crystal  space group  theory  result
monoclinic Rb2K2OsO4  #12  r²SCAN  hole mass (at 18° from the normal to the bc plane) 34 m_e; hole mass (along b) 42 m_e
BiCrSbO6  P42nm  r2SCAN+U  largest spin moment within a sphere 2.38 μB; best other order less best altermagnet -59 meV per magnetic atom
orthorhombic TiW3  #71  r²SCAN  interband ε2 (0.5 eV) 65; interband ε2 (0.75 eV) 44; interband ε2 (1 eV) 44; interband ε2 (1.25 eV) 44; interband ε2 (1.5 eV) 35; interband ε2 (2 eV) 25
hexagonal Ba2RhZn  #194  r2SCAN+rVV10  mean Bader charge (Ba) 0.79 e; mean Bader charge (Rh) -1.33 e; mean Bader charge (Zn) -0.26 e
monoclinic Ca3Al3P  #11  r²SCAN  plasma frequency 2.56 eV; rms Fermi velocity 4.56 ×10⁵ m/s; resistivity times mean free path 42.5 ×10⁻¹⁶ Ω m²; lowest plasma frequency 0.77 eV; highest plasma frequency 3.96 eV; resistivity times mean free path along best axis 20.5 ×10⁻¹⁶ Ω m²
triclinic ZnCoGe2O6  #2  r2SCAN+U  electrons per atom (filled shells, Zn 3d) 9.9; band centre from the valence band top (filled shells, Zn 3d) -4.75 eV; electrons per atom (filled shells, Co 3d) 7.2; band centre from the valence band top (filled shells, Co 3d) -2.23 eV; electrons per atom (filled shells, Ge 4s) 0.5; band centre from the valence band top (filled shells, Ge 4s) -8.30 eV
monoclinic GeTa2O6  #9  r²SCAN  elastic constant (C46) 14.6 GPa
cubic TiVFe4  #216  r²SCAN  formation energy -0.08 eV/atom